{"compound": "PbPt2Te3", "space_group": "P-3m1", "method": "r²SCAN+rVV10", "E_form [eV per atom]": -0.43}
{"compound": "Ga2Ni3Si", "space_group": "No. 191", "method": "r2SCAN", "E_form [eV per atom]": -0.34}
{"compound": "Ge4S5", "space_group": "No. 164", "method": "r²SCAN+rVV10", "E_form [eV per atom]": -0.22}
{"compound": "LiBiF4", "space_group": "I41/a", "method": "r2SCAN", "E_form [eV per atom]": -2.80}
{"compound": "Al2NiDy2Ca4O11", "space_group": "No. 12", "system": "spin-restricted", "method": "r2SCAN", "E_form [eV per atom]": -3.22}
{"compound": "BeCu2GeSe4", "space_group": "No. 121", "method": "r2SCAN", "E_form [eV per atom]": -0.43}
{"compound": "Bi2OS2", "space_group": "No. 129", "method": "r2SCAN", "E_form [eV per atom]": -0.74}
{"compound": "PbAs2Te4", "space_group": "No. 15", "method": "r²SCAN+rVV10", "E_form [eV per atom]": -0.11}
{"compound": "LaSrC4", "space_group": "No. 12", "method": "r2SCAN", "E_form [eV per atom]": -0.21}
{"compound": "AlGaCo2", "space_group": "No. 225", "method": "r2SCAN", "E_form [eV per atom]": -0.36}
{"compound": "SiTeSe", "space_group": "P21/c", "method": "optB86b-vdW", "E_form [eV per atom]": -0.18}
{"compound": "Ti7Be4PbSr6BaO26", "space_group": "No. 1", "method": "r2SCAN", "E_form [eV per atom]": -3.22}
{"compound": "GaAl4N5", "space_group": "I-4m2", "method": "HSE06", "E_form [eV per atom]": -1.30}
{"compound": "LaYScAlO6", "space_group": "P21", "method": "HSE06", "E_form [eV per atom]": -3.54}
{"compound": "Ti2Cu3Na6GeO12", "space_group": "No. 2", "method": "r²SCAN+U", "E_form [eV per atom]": -2.00}
{"compound": "NbLaBa2O6", "space_group": "No. 14", "method": "r2SCAN", "E_form [eV per atom]": -3.30}
{"compound": "Ta4C3", "space_group": "No. 12", "method": "r2SCAN", "E_form [eV per atom]": -0.69}
{"compound": "Mg6Pt3Sn", "space_group": "P4/mmm", "method": "r2SCAN", "E_form [eV per atom]": -0.59}
{"compound": "NiCu3Zn2", "space_group": "P4/mmm", "method": "revTPSS", "E_form [eV per atom]": -0.12}
{"compound": "TiZr2O3", "space_group": "No. 189", "method": "r²SCAN+U", "E_form [eV per atom]": -2.84}
{"compound": "AgBSe2", "space_group": "I-42d", "method": "r2SCAN", "E_form [eV per atom]": -0.13}
{"compound": "La3YSi8", "space_group": "P6/mmm", "method": "r2SCAN", "E_form [eV per atom]": -0.63}
{"compound": "NaMg2Br5", "space_group": "Cmcm", "method": "HSE06", "E_form [eV per atom]": -1.59}
{"compound": "CsAu4", "space_group": "Fmmm", "method": "rev-vdW-DF2", "E_form [eV per atom]": -0.12}